According to r²SCAN ΔSCF on r²SCAN+rVV10 geometries, a Zr atom (bonded to 3 N, H and 5 C, and to O of the surface) of intact adsorbed ZrCp(NMe2)3 on bare (-111) surface of monoclinic ZrO2 (coverage 0.75 per nm²) (remark: its lab check passed, but had no case like this; its calibration, in a metal, may not carry over; less sure for a transition metal in a compound) has a Zr 3d5/2 binding energy (referenced to the vacuum level of the adsorbate-free surface, calibrated to one measured line) of 186.84 eV.